- LiBaPdH3 (space group P63/mmc): GGA-PBE electron effective mass m* 0.41 mₑ